{"formula": "Gd2MoO4N", "sg": "C2/m", "xc": "GGA-PBE", "total magnetic moment per atom [μB/atom]": 0.0}
{"formula": "YCu2As2", "sg": "Pnma", "xc": "r²SCAN", "total magnetic moment per atom [μB/atom]": 0.0}